First-principles data

According to r²SCAN, InBi$_{3}$O$_{6}$ [R$\bar{3}$] has a volume of 16.6 Å³/atom.